Computed values

## ordered Mo0.375W0.625N (P-3m1, trigonal)
PET-OMat-S (machine-learned potential) results
remark: doubtful: the cells may differ in a second way, such as a distortion that only some of them made, so their differences needn't come from the stated change
incompressibility: 355 GPa

## SmPd2Al2 (I4/mmm)
SevenNet-0 (machine-learned potential) results
remark: doubtful: it relaxed to a cell whose proportions differ from the given one's by over 8%
G_Hill: 33.06 GPa
E_Hill: 90.58 GPa
elastic stiffness c11: 149.0 GPa
elastic stiffness c12: 103.0 GPa
elastic stiffness c13: 99.36 GPa
elastic stiffness c33: 144.1 GPa

## ordered In0.25Sc0.5Al0.25N (P-4m2, tetragonal), +1.5% (001) biaxial strain, out-of-plane dimension fixed
PET-MAD-S 1.6+D3(BJ) (machine-learned potential) results
strain energy: 6.137 meV/atom
half-trace of the in-plane stress tensor (compression negative): 4.692 GPa

## cubic perovskite BaTiO3, under biaxial strain of +2.4% in the (111) plane
PBE+U results
calculated direct band gap: 1.948 eV
experiment: unstrained BaTiO3 (Pm-3m): band gap = 3.41 eV (thermal gap from high-temperature equilibrium conductivity (above 600 C), conductivity minimum vs PO2)

## K2PbCuCl6 (potassium lead copper chloride) (Fm-3m, cubic)
PBE+D3(BJ) results
calculated energy band gap: 0.0 eV

## ordered Al0.25In0.5Ga0.25As0.5Sb0.5 (Pmm2, orthorhombic)
PET-MAD-S 1.6 (machine-learned potential) results
volume per atom: 29 Å^3/atom

## MgZnHgTe3 (magnesium zinc mercury telluride) (Imm2, orthorhombic), +2% (001) biaxial strain, out-of-plane dimension fixed
PBE0@PBE results
calculated direct band gap: 1.960 eV

## NaCuO (sodium copper oxide) (I4/mmm, tetragonal), +2% (001) biaxial strain, out-of-plane dimension fixed
MACE-MPA-0 (machine-learned potential) results
strain energy: 4.196 meV/atom
half-trace of the in-plane stress tensor (compression negative): 2.001 GPa

## cubic perovskite YAlO3 (Pm-3m, cubic)
WC results
calculated direct band gap: 3.392 eV

## C15 CaAl2 (Fd-3m, cubic), under 1.5 GPa pressure
vdW-DF-cx results
N(E) within ~0.2 eV of E_F: 0.468 states/eV per atom

## LiCuFBr (P3m1, trigonal)
PBEsol results
remark: without LO-TO splitting
highest phonon wavenumber at q = 0 (without LO–TO splitting): 515 cm^-1

## Mg2CdCaTe4 (magnesium cadmium calcium telluride) (Cm, monoclinic)
SevenNet-0 (machine-learned potential) results
remark: without LO-TO splitting
highest phonon wavenumber at q = 0 (without LO–TO splitting): 241 cm^-1